Ti2SiGeO8 in Pmma, #51; rigid-ion Morse (force field); volume: 9.7 Å³/atom
C11H13ClN2O in P-1; rVV10 (remark: doubtful); average electron effective mass: 5.33 m0
Zn3SeTe2 in C222, #21, +1.5% biaxial strain in the (001) plane; Stillinger-Weber (force field) (remark: doubtful: it relaxed to a cell whose proportions differ from the given one's by over 8%); volume: 25.2 Å³/atom
Ba2SrFeO6 in Fm-3m, #225; DFT (r2SCAN); calculated E_gap: 0.00 eV